Calculated properties

Q: What does GGA-PBEsol give for perovskite-type SrZrO$_{3}$ in which barium replaces 6 of the strontium atoms in 8 formula units (1 SQS cell, stress = 0) (remark: not checked against measurements)?
A: The energy relative to 0.25 perovskite SrZrO3 + 0.75 perovskite BaZrO3 is 39.2 meV per formula unit.